First-principles data

PrMgRh (Pnma) by r²SCAN → shear modulus 27.3 GPa, Young's modulus 73.3 GPa, Poisson ratio 0.34, density 6.70 g/cm³, hydrostatic bulk modulus 76.8 GPa, universal anisotropy index 0.34
Ba2NiGe3 (Fmmm) by r²SCAN → shear modulus 33.8 GPa, Young's modulus 83.6 GPa, Poisson ratio 0.24, density 5.81 g/cm³, hydrostatic bulk modulus 52.6 GPa, universal anisotropy index 0.17
Sb2AsP (R3m) by r2SCAN+rVV10 → shear modulus 30.9 GPa, Young's modulus 75.3 GPa, Poisson ratio 0.22, density 5.82 g/cm³, hydrostatic bulk modulus 36.5 GPa, universal anisotropy index 3.3
BaCuSi (P213) by r²SCAN → shear modulus 25.9 GPa, Young's modulus 67.1 GPa, Poisson ratio 0.30, density 5.25 g/cm³, hydrostatic bulk modulus 54.9 GPa, universal anisotropy index 0.09